Calculated properties

Q: What does transition-state theory on r2SCAN+rVV10 give for the reaction Si-C + H2O → Si-OH + H-C of one molecule with one Si-C bond in hydrogenated amorphous silicon carbide (a-SiC:H, 42 at.% H, Si40C44H60 cell) (one site picked for a low TS, d(Si–C) = 1.9 Å, CN(attacked Si) = 4 C, CN(leaving C) = 4 Si, ∠Si–C–Si = 86°, 121°, 122° to the bond) (remark: not checked against measurements; the glass is a bond-switching model; no tunnelling or back reaction)?
A: The log10 of the pre-exponential factor in s⁻¹ at 25 °C, including the zero-point contribution is 14.1, the log10(k/s⁻¹) at 400 °C, with the molecule already next to the bond is 2.3, the log10 of the reaction rate per bond in s⁻¹ at 400 °C, in equilibrium with the gas at 1 bar is -2.8, the log10 of the pre-exponential factor in s⁻¹ at 400 °C, including the zero-point contribution is 12.8, the log10(k/s⁻¹) at 900 °C, with the molecule already next to the bond is 6.4 and the log10 of the reaction rate per bond in s⁻¹ at 900 °C, in equilibrium with the gas at 1 bar is 0.8.

Task: estimate the transition-state theory on r2SCAN+rVV10 result for the reaction Si-OH + NH3 → Si-NH2 + H2O of one molecule with one Si-OH bond in amorphous SiO2 network averaging 1/6 OH group per Si atom (model stoichiometry Si36O75H6) (at a representative 1.61 Å Si–O bond, with the attacked Si coordinated by 4 O, and the leaving O by 1 H and 1 Si at 125° to that bond) (remark: not checked against measurements; the glass is a bond-switching model; no tunnelling or back reaction).
Answer: log10 of the pre-exponential factor in s⁻¹ at 25 °C, including the zero-point contribution 15.7, log10(k/s⁻¹) at 400 °C, with the molecule already next to the bond 3.9, log10 of the reaction rate per bond in s⁻¹ at 400 °C, in equilibrium with the gas at 1 bar -3.9, log10 of the pre-exponential factor in s⁻¹ at 400 °C, including the zero-point contribution 14.4, log10(k/s⁻¹) at 900 °C, with the molecule already next to the bond 8.0 and log10 of the reaction rate per bond in s⁻¹ at 900 °C, in equilibrium with the gas at 1 bar 0.2

Q: What does transition-state theory on r2SCAN+rVV10 give for the reaction Si-F + NH3 → Si-NH2 + HF of one molecule with one Si-F bond in fluorinated silicate glass (SiOF) containing 7 at.% F (Si36F8O68 cell) (evaluated at one typical 1.58 Å bond, with the attacked Si centre forming one Si–F bond (1.58 Å) and three Si–O bonds (1.60, 1.62, 1.62 Å), and the displaced F linked to 1 Si) (remark: not checked against measurements; the glass is a bond-switching model; no tunnelling or back reaction)?
A: The log10 of the pre-exponential factor in s⁻¹ at 25 °C, including the zero-point contribution is 11.4, the log10(k/s⁻¹) at 400 °C, with the molecule already next to the bond is 1.0, the log10 of the reaction rate per bond in s⁻¹ at 400 °C, in equilibrium with the gas at 1 bar is -1.6, the log10 of the pre-exponential factor in s⁻¹ at 400 °C, including the zero-point contribution is 10.8, the log10(k/s⁻¹) at 900 °C, with the molecule already next to the bond is 4.9 and the log10 of the reaction rate per bond in s⁻¹ at 900 °C, in equilibrium with the gas at 1 bar is 1.4.

Task: estimate the transition-state theory on r2SCAN+rVV10 result for the reaction Si-C + HF → Si-F + H-C of one molecule with one Si-C bond in hydrogen-free a-SiOC containing 9 at.% carbon (Si42C10O64 cell) (at one 1.97 Å Si–C bond selected for a low transition-state energy, attacked Si coordinated by 2 O and 2 C, leaving C by 4 Si at 84°, 104° and 129° to that bond) (remark: not checked against measurements; the glass is a bond-switching model; no tunnelling or back reaction).
Answer: log10 of the pre-exponential factor in s⁻¹ at 25 °C, including the zero-point contribution 13.8, log10(k/s⁻¹) at 400 °C, with the molecule already next to the bond 3.2, log10 of the reaction rate per bond in s⁻¹ at 400 °C, in equilibrium with the gas at 1 bar 0.3, log10 of the pre-exponential factor in s⁻¹ at 400 °C, including the zero-point contribution 12.8, log10(k/s⁻¹) at 900 °C, with the molecule already next to the bond 7.0 and log10 of the reaction rate per bond in s⁻¹ at 900 °C, in equilibrium with the gas at 1 bar 2.6

Task: estimate the transition-state theory on r2SCAN+rVV10 result for the reaction Si-O + HCl → Si-Cl + H-O of one molecule with one Si-O bond in organosilicate glass (SiCOH) with 25% of its bridges as Si-CH2-Si (Si32C16O48H32 model) (one site picked for a low-lying TS, d(Si–O) = 1.63 Å, ∠Si–O–Si = 130°, attacked Si bound to 3 O + 1 C, leaving O to 2 Si) (remark: not checked against measurements; the glass is a bond-switching model; rough, as the saddle's unstable mode wasn't resolved; the attacked bond doesn't fully break; no tunnelling or back reaction).
Answer: log10 of the pre-exponential factor in s⁻¹ at 900 °C, including the zero-point contribution 11.5

Task: estimate the transition-state theory on r2SCAN+rVV10 result for the reaction Si-O + HF → Si-F + H-O of one molecule with one Si-O bond in borosilicate glass (BSG) with 4 B atoms per 15 Si atoms (Si30B8O72 cell) (attack at the Si of one SiO4 unit, 1.63 Å bond taken as typical, leaving O shared by 2 Si with a bridging angle of 124°) (remark: not checked against measurements; the glass is a bond-switching model; the highest of 2 saddles; no tunnelling or back reaction).
Answer: log10 of the pre-exponential factor in s⁻¹ at 25 °C, including the zero-point contribution 12.8, log10(k/s⁻¹) at 400 °C, with the molecule already next to the bond 2.0, log10 of the reaction rate per bond in s⁻¹ at 400 °C, in equilibrium with the gas at 1 bar -1.7, log10 of the pre-exponential factor in s⁻¹ at 400 °C, including the zero-point contribution 12.2, log10(k/s⁻¹) at 900 °C, with the molecule already next to the bond 6.1 and log10 of the reaction rate per bond in s⁻¹ at 900 °C, in equilibrium with the gas at 1 bar 1.4

Q: What does transition-state theory on r2SCAN+rVV10 give for the reaction Si-N + NH3 → Si-NH2 + H-N of one molecule with one Si-N bond in Si36N22C28H54 model of a-SiCN:H at 39 at% H (single site chosen for a low-energy product: bond length 1.79 Å, Si under attack bound to 4 N, departing N bound to 3 Si with angles of 112° and 127° to that bond) (remark: not checked against measurements; the glass is a bond-switching model; no tunnelling or back reaction)?
A: The log10 of the pre-exponential factor in s⁻¹ at 25 °C, including the zero-point contribution is 11.2, the log10(k/s⁻¹) at 400 °C, with the molecule already next to the bond is -15.6, the log10 of the reaction rate per bond in s⁻¹ at 400 °C, in equilibrium with the gas at 1 bar is -18.3, the log10 of the pre-exponential factor in s⁻¹ at 400 °C, including the zero-point contribution is 10.4, the log10(k/s⁻¹) at 900 °C, with the molecule already next to the bond is -4.7 and the log10 of the reaction rate per bond in s⁻¹ at 900 °C, in equilibrium with the gas at 1 bar is -8.4.

Q: What does transition-state theory on r2SCAN+rVV10 give for the reaction Si-C + H2O → Si-OH + H-C of one molecule with one Si-C bond in a-SiOCN (11 at.% H, Si40O40N18C10H14 supercell) (one representative 1.86 Å bond forming angles of 109°, 110° and 112° at C, with 2 O, 1 N and 1 C substituents on the attacked Si and 2 H and 2 Si on the leaving C) (remark: not checked against measurements; the glass is a bond-switching model; no tunnelling or back reaction)?
A: The log10 of the pre-exponential factor in s⁻¹ at 900 °C, including the zero-point contribution is 12.3.

Task: estimate the transition-state theory on r2SCAN+rVV10 result for the reaction Si-N + HF → Si-F + H-N of one molecule with one Si-N bond in glassy Si2N2O (one typical 1.75 Å Si–N bond, bonded neighbours: 1 O and 3 N for the target Si, 3 Si for the outgoing N, whose back-bonds lie at 87° and 134° to the bond) (remark: not checked against measurements; a learned potential made the glass; other bonds change too; the highest of 3 saddles; no tunnelling or back reaction).
Answer: log10 of the pre-exponential factor in s⁻¹ at 25 °C, including the zero-point contribution 13.3, log10(k/s⁻¹) at 400 °C, with the molecule already next to the bond -2.9, log10 of the reaction rate per bond in s⁻¹ at 400 °C, in equilibrium with the gas at 1 bar -5.6, log10 of the pre-exponential factor in s⁻¹ at 400 °C, including the zero-point contribution 12.5, log10(k/s⁻¹) at 900 °C, with the molecule already next to the bond 3.3 and log10 of the reaction rate per bond in s⁻¹ at 900 °C, in equilibrium with the gas at 1 bar -0.9

Q: What does transition-state theory on r2SCAN+rVV10 give for the reaction Si-H + NH3 → Si-NH2 + H2 of one molecule with one Si-H bond in SiN:H (amorphous, H content 20 at.%, model Si44N62H26) (evaluated at one typical 1.48 Å bond, with the attacked Si centre forming one Si–H bond (1.48 Å) and three Si–N bonds (1.73, 1.74, 1.81 Å), and the displaced H linked to 1 Si) (remark: not checked against measurements; the glass is a bond-switching model; no tunnelling or back reaction)?
A: The log10 of the pre-exponential factor in s⁻¹ at 25 °C, including the zero-point contribution is 14.2, the log10(k/s⁻¹) at 400 °C, with the molecule already next to the bond is -2.0, the log10 of the pre-exponential factor in s⁻¹ at 400 °C, including the zero-point contribution is 13.1, the log10(k/s⁻¹) at 900 °C, with the molecule already next to the bond is 4.1 and the log10 of the pre-exponential factor in s⁻¹ at 900 °C, including the zero-point contribution is 12.7.

Q: What does transition-state theory on r2SCAN+rVV10 give for the reaction Si-O + NH3 → Si-NH2 + H-O of one molecule with one Si-O bond in glassy MgSiO3 (local environment of one typical 1.61 Å bond: 4 O around the attacked Si, 1 Si and 3 Mg around the departing O, with angles of 82°, 99° and 113° to the bond at the latter) (remark: not checked against measurements; a learned potential made the glass; other bonds change too; includes the molecule's move from another atom, where it may react more easily; the attacked bond doesn't fully break; no tunnelling or back reaction)?
A: The log10 of the pre-exponential factor in s⁻¹ at 25 °C, including the zero-point contribution is 15.3, the log10 of the pre-exponential factor in s⁻¹ at 400 °C, including the zero-point contribution is 14.0 and the log10 of the pre-exponential factor in s⁻¹ at 900 °C, including the zero-point contribution is 13.6.

Task: estimate the transition-state theory on r2SCAN+rVV10 result for the reaction Si-O + HF → Si-F + H-O of one molecule with one Si-O bond in organosilicate glass (SiCOH) with two methyl groups to three Si (modelled as Si27C18O45H54) (at one 1.63 Å bond picked as typical, with the attacked Si bonded to 3 O and 1 C, and the leaving O to 2 Si at an angle of 145° to the bond) (remark: not checked against measurements; the glass is a bond-switching model; no tunnelling or back reaction).
Answer: log10 of the pre-exponential factor in s⁻¹ at 25 °C, including the zero-point contribution 12.3, log10(k/s⁻¹) at 400 °C, with the molecule already next to the bond 1.9, log10 of the reaction rate per bond in s⁻¹ at 400 °C, in equilibrium with the gas at 1 bar -1.7, log10 of the pre-exponential factor in s⁻¹ at 400 °C, including the zero-point contribution 11.8, log10(k/s⁻¹) at 900 °C, with the molecule already next to the bond 5.9 and log10 of the reaction rate per bond in s⁻¹ at 900 °C, in equilibrium with the gas at 1 bar 1.4

Q: What does transition-state theory on r2SCAN+rVV10 give for the reaction Si-N + NH3 → Si-NH2 + H-N of one molecule with one Si-N bond in a-SiBCN (8 at.% H, Si28B24N54C8H10 supercell) (representative scissile bond of 1.75 Å, attacked Si center 4-fold coordinated by N, departing N 3-fold by Si, angled 99° and 125° from that bond) (remark: not checked against measurements; the glass is a bond-switching model; the attacked bond doesn't fully break; no tunnelling or back reaction)?
A: The log10 of the pre-exponential factor in s⁻¹ at 25 °C, including the zero-point contribution is 11.2, the log10 of the pre-exponential factor in s⁻¹ at 400 °C, including the zero-point contribution is 10.5 and the log10 of the pre-exponential factor in s⁻¹ at 900 °C, including the zero-point contribution is 10.3.

Q: What does transition-state theory on r2SCAN+rVV10 give for the reaction B-O + NH3 → B-NH2 + H-O of one molecule with one B-O bond in amorphous Si28B6P4O75 (BPSG, 3 B : 2 P : 14 Si) (attack on the B of one BO3 unit, at a 1.36 Å bond selected for a low-lying product, leaving O shared by 1 B and 1 Si at an angle of 149°) (remark: not checked against measurements; the glass is a bond-switching model; no tunnelling or back reaction)?
A: The log10 of the pre-exponential factor in s⁻¹ at 25 °C, including the zero-point contribution is 15.0, the log10(k/s⁻¹) at 400 °C, with the molecule already next to the bond is 2.4, the log10 of the reaction rate per bond in s⁻¹ at 400 °C, in equilibrium with the gas at 1 bar is 0.1, the log10 of the pre-exponential factor in s⁻¹ at 400 °C, including the zero-point contribution is 14.0, the log10(k/s⁻¹) at 900 °C, with the molecule already next to the bond is 7.0 and the log10 of the reaction rate per bond in s⁻¹ at 900 °C, in equilibrium with the gas at 1 bar is 2.2.

Task: estimate the transition-state theory on r2SCAN+rVV10 result for the reaction Si-O + HF → Si-F + H-O of one molecule with one Si-O bond in phosphosilicate glass with one P to eight Si (modelled as Si32P4O74) (at one 1.63 Å bond picked for a low product, with the attacked Si bonded to 4 O, and the leaving O to 2 Si at an angle of 156° to the bond) (remark: not checked against measurements; the glass is a bond-switching model; no tunnelling or back reaction).
Answer: log10 of the pre-exponential factor in s⁻¹ at 900 °C, including the zero-point contribution 12.9

Task: estimate the transition-state theory on r2SCAN+rVV10 result for the reaction Si-Si + NH3 → Si-NH2 + H-Si of one molecule with one Si-Si bond in amorphous SiOₓ with x = 1.5 (modelled as Si44O66) (at one 2.42 Å bond picked for a low transition state, with the attacked Si bonded to 2 O and 2 Si, and the leaving Si to 2 O and 2 Si at angles of 101°, 105° and 125° to the bond) (remark: not checked against measurements; the glass is a bond-switching model; other bonds change too; includes the molecule's move from another atom, where it may react more easily; the search may have missed a lower form; no tunnelling or back reaction).
Answer: log10 of the pre-exponential factor in s⁻¹ at 25 °C, including the zero-point contribution 14.0, log10(k/s⁻¹) at 400 °C, with the molecule already next to the bond -2.1, log10 of the pre-exponential factor in s⁻¹ at 400 °C, including the zero-point contribution 13.2, log10(k/s⁻¹) at 900 °C, with the molecule already next to the bond 4.2 and log10 of the pre-exponential factor in s⁻¹ at 900 °C, including the zero-point contribution 13.0

Task: estimate the transition-state theory on r2SCAN+rVV10 result for the reaction Si-O + HF → Si-F + H-O of one molecule with one Si-O bond in glassy SiO2 (attack at the Si of one SiO4 unit, 1.63 Å bond taken as typical, leaving O shared by 2 Si with a bridging angle of 126°) (remark: not checked against measurements; a learned potential made the glass; the highest of 2 saddles; no tunnelling or back reaction).
Answer: log10 of the pre-exponential factor in s⁻¹ at 900 °C, including the zero-point contribution 12.0

Task: estimate the transition-state theory on r2SCAN+rVV10 result for the reaction Si-O + NH3 → Si-NH2 + H-O of one molecule with one Si-O bond in glassy Si4O5N2 (one representative site, d(Si–O) = 1.62 Å, ∠Si–O–Si = 124°, attacked Si bound to 3 O + 1 N, leaving O to 2 Si) (remark: not checked against measurements; a learned potential made the glass; the attacked bond doesn't fully break; no tunnelling or back reaction).
Answer: log10 of the pre-exponential factor in s⁻¹ at 25 °C, including the zero-point contribution 11.5, log10(k/s⁻¹) at 400 °C, with the molecule already next to the bond -7.4, log10 of the reaction rate per bond in s⁻¹ at 400 °C, in equilibrium with the gas at 1 bar -12.7, log10 of the pre-exponential factor in s⁻¹ at 400 °C, including the zero-point contribution 11.4, log10(k/s⁻¹) at 900 °C, with the molecule already next to the bond 0.6 and log10 of the reaction rate per bond in s⁻¹ at 900 °C, in equilibrium with the gas at 1 bar -5.2